HSE gives Cd-site Sb (SbCd) in monoclinic CdCu$_2$SiS$_2$Se$_2$ [C2] (1 out of 4) (remark: doubtful: it includes the strain energy of another functional's geometry) a substitution energy of 2.8 eV.

r²SCAN gives Al-site Pb (PbAl) in low-cristobalite aluminum orthophosphate (1 out of 4) a lattice constant a of 7.022 Å, a lattice constant b of 7.373 Å, a lattice constant c of 7.351 Å, a mean distance from the doped site to its 4 nearest neighbours of 2.211 Å and a change in volume per atom of 7.750 %.